At the AM05 level, MAX-phase Mo2GaC (-1% uniaxial strain along [1-100]) shows a computed band gap of 0.00 eV. In the lab, unstrained Mo2GaC (MAX phase, P63/mmc) shows a band gap of 0 eV (a metal, no gap).
At the optPBE-vdW level, SrAgSi (P63/mmc, hexagonal) shows a volume of 25.7 Å³ per atom.